Calculated properties

Within r2SCAN, monoclinic Rb$_4$Pd$_2$AsP$_3$ [Pm] is found to have a density of 4.071 g/cm³, a mean distance to the nearest neighbour of 2.752 Å, a lattice constant a of 6.650 Å, a lattice constant b of 6.079 Å, a lattice constant c of 7.982 Å and a β of the conventional cell of 114.0 °.
ThCr2Si2-type LaNi$_2$As$_2$ (biaxial ε$_∥$ = +1.5%, (001) plane) was studied in PET-MAD-S 1.6 (machine-learned potential) (remark: without LO-TO splitting), where its highest zone-center phonon equals 225 cm⁻¹.
orthorhombic SrCu$_3$O$_4$ [Cmmm] (under uniaxial strain of -0.5% in the [010] direction) was studied in MACE-MPA-0 (machine-learned potential), where its energy relative to the unstrained cell equals 0.242 meV/atom and its uniaxial stress, positive in tension equals -1.122 GPa.
Within r2SCAN, trigonal BaMgCu$_2$P$_2$ [P$\bar{3}$m1] (biaxial ε$_∥$ = +1%, (11$\bar{2}$0) plane) (remark: doubtful) is found to have a lowest optical phonon at the zone centre (negative if imaginary) of 84.21 cm⁻¹.
monoclinic InAu$_2$Sb [Pm] was studied in vdW-DF3-opt1, where its density of states within about 0.2 eV of the Fermi level equals 0.402 states/eV per atom and its mean Fermi velocity equals 8.939 10⁵ m/s.
Within SevenNet-l3i5 (machine-learned potential), monoclinic SrGa$_4$S$_7$ [C2/c] is found to have a formation energy of -0.9 eV per atom.
Within SG4, rhombohedral In$_2$Ga$_2$P$_3$Sb [R3m] is found to have a volume of 25 Å³ per atom.
VWTaRu [F-43m] was studied in r2SCAN, where its density equals 14.17 g/cm³, its mean distance to the nearest neighbour equals 2.699 Å, its lattice constant a equals 6.233 Å and its mean distance from the Ta site to its 8 nearest neighbours equals 2.699 Å.
Rb2TeCl4I2 [I4/m] (on the lattice of Cs2TeCl4I2) was studied in r2SCAN, where its theoretical smallest direct gap equals 2.337 eV.
orthorhombic NbWO$_5$ [Amm2] was studied in PET-MAD-S 1.6 (machine-learned potential), where its lowest optical phonon at the zone centre (negative if imaginary) equals 69.97 cm⁻¹.
Within r2SCAN, orthorhombic Cd$_2$HgBeS$_4$ [Pmm2] is found to have a lowest optical phonon at the zone centre (negative if imaginary) of 29.62 cm⁻¹.
rhombohedral BeMg$_3$S$_3$Se [R3m] was studied in PET-OMat-S (machine-learned potential), where its lowest optical phonon at the zone centre (negative if imaginary) equals 41.37 cm⁻¹.
Cu2CdPbS2Se2 [Fmm2] was studied in LDA, where its density of states within about 0.2 eV of the Fermi level equals 0.254 states/eV per atom.
Within AM05, cubic MoPdNi$_4$ [F$\bar{4}$3m] is found to have a density of states within about 0.2 eV of the Fermi level of 0.918 states/eV per atom.
CsK2Rb2F5 [C2/m] (-3% uniaxial strain along [001], other dimensions held) was studied in r2SCAN, where its mean distance to the nearest neighbour equals 2.694 Å, its shortest distance from K to its first shell of neighbours equals 2.629 Å and its longest distance from K to its first shell of neighbours equals 2.770 Å.
tetragonal La$_3$GaO [P4/mmm] was studied in HSE06, where its volume equals 25 Å³ per atom.